At the r2SCAN with HSE06 band edges level, an O vacancy in NbO4Sc [Pnc2, #30] (site 4c at 0.19 0.21 0.29) (remark: further charges may be stable) shows an emission width at 300 K (hole capture at charge +1) of 0.65 eV.

At the DFT-r2SCAN level, the (10-10) face of AuCuGa2O4 [P-6m2, #187] (top layer AuO2, then 2 Ga, from the bulk band edges) shows an electron affinity of 4.52 eV.